Computed values

BiSbSeTe2 in P1, Sn-for-Bi substitution (SnBi) (next to 4 Se and 2 Te), 1 in every 6 substituted
functional: PET-OMat-S (machine-learned potential)
remark: doubtful: it includes the strain energy of another functional's geometry
substitution energy: -0.03 eV

HfWTi2O8 in Pm, Sc substituting for Ti (site 1 of 2), 1 in 8
functional: PBEsol
substitution energy: -1.25 eV

Sn4As3P in Pm-3m, neutral As monovacancy (VAs), 32-site supercell
functional: r2SCAN
density of states within about 0.4 eV of the Fermi level: 0.376 states/eV per atom

NiN2O6 in Pa-3, neutral O monovacancy (VO), 36-site supercell
functional: PBE
mean outward shift of the defect site's first shell of neighbours: -0.056 Å
largest shift of a host atom: 0.151 Å